First-principles data

Bi2ScInO6 [#146] / r2SCAN meta-GGA / elastic constant (C11): 176 GPa / elastic constant (C12): 98.3 GPa / elastic constant (C13): 37.4 GPa / elastic constant (C33): 120 GPa / elastic constant (C44): 35.6 GPa / elastic constant (C14): 18.1 GPa
Rb3NbPo2Se2 [Fmm2] / r2SCAN shifted to the HSE06 gap + SOC / refractive index at long wavelengths: 2.36 / electronic permittivity: 5.57 / refractive index at 589 nm: 2.74 / birefringence at long wavelengths: 0.193 / birefringence at 589 nm: 0.273 / onset of direct absorption at 1 per μm: 1.53 eV
Hf2ON2 [#1] / r2SCAN shifted to the HSE06 gap / refractive index at 589 nm (at 51° from a): 2.57 / refractive index at 589 nm (at 34° from b): 2.58 / refractive index at 589 nm (at 39° from c): 2.60
ZrSn2Br8 [C2/m] / r2SCAN+rVV10 / nearest neighbours (Zr–Br): 2.56 Å / nearest neighbours (Sn–Br): 2.69 Å